The reaction Si-H + HBr → Si-Br + H2 of one molecule with one Si-H bond in hydrogenated amorphous silicon (a-Si:H) containing 10% hydrogen (H12Si108 supercell) (averaged over 3 representative bonds) was studied in PBE0-D3(BJ) on r2SCAN+rVV10 geometries (remark: the same calculation in r2SCAN+rVV10 missed its lab check on reaction energies; a learned potential made the glass; some cells of the glass have a lower form), where its reaction energy (relative to the gas-phase molecule and pristine glass, by-product in the gas phase, negative if exothermic) equals -0.38 eV.

The reaction Si-O + H2S → Si-SH + H-O of one molecule with one Si-O bond in FSG (SiOF) with 7 at.% F (modeled as Si36F8O68) (lowest located in a site search for this bond type) was studied in rev-vdW-DF2 on r2SCAN+rVV10 geometries (remark: the same calculation in r2SCAN+rVV10 missed its lab check on reaction energies; the glass is a bond-switching model), where its energy of reaction from the separated gas molecule and glass, negative when energetically favored equals -0.01 eV.

the reaction Ni(CH3CH(CH2)CH3)Cl* → Ni(CH3C(CH2)CH3)Cl* + H* on Al-terminated NiAl(100) was studied in r2SCAN+rVV10//rev-vdW-DF2 (remark: this method puts whole depositions too far uphill; a bond is so stretched that an adsorbate may be little more than its pieces), where its ΔrE for separately adsorbed species equals -0.28 eV.

Within RPBE//rev-vdW-DF2, the surface reaction CH2C_ads → CH2_ads + C_ads at the Al-terminated (10-11) surface of Ni2Al3 (remark: not checked against measurements) is found to have a ΔrE for separately adsorbed species of -0.37 eV.

The etch step (*Si)2SiF2 + Cl(g) → (*Si)SiClF2 + *Si• (Cl• breaking the Si-Si back bond; once the site has reacted with 1 F2) on F-terminated Si(100)-(2×1), one F per dimer atom (1.18 nm² surface cell) was studied in HSE06-D3(BJ)//r2SCAN+rVV10 with a ωB97M-V cluster correction (remark: not checked against measurements; the path was followed in a higher electronic state; without the halogen atom's spin-orbit coupling), where its reaction energy ΔEr from the isolated reactants to the product equals -2.05 eV.

The reaction Hf(NMe2)3* → Hf(NMe2)2* + NMe2* (further dissociation; following Hf(NMe2)4 → Hf(NMe2)3* + NMe2*; the grafted Hf is bonded to one N of the surface) on bare cubic TaN(100), distorted (1.54 nm² surface cell) was studied in r2SCAN+rVV10 (remark: not checked against measurements; its electronic state is in doubt; the ideal slab's distortion is peculiar to this cell), where its reaction energy (ΔE_rxn) equals 1.06 eV and its reaction energy for forming the product at the most favorable site found equals 0.76 eV.

Within RPBE//rev-vdW-DF2, Hf(NH)F2* → Hf(HF)NF* on Hf/N-terminated HfN(100) (remark: this method puts whole depositions too far uphill) is found to have a ΔrE for separately adsorbed species of 2.67 eV.

SiH3N(CH3)2(ads) → N(CH3)2(ads) + SiH3(ads) on TaSi2(10-12) (Si termination, Si precoverage 11.8 nm⁻²) (surface cell area 1.53 nm²) was studied in r2SCAN+rVV10//rev-vdW-DF2 (remark: not checked against measurements), where its ΔrE for separately adsorbed species equals -0.74 eV.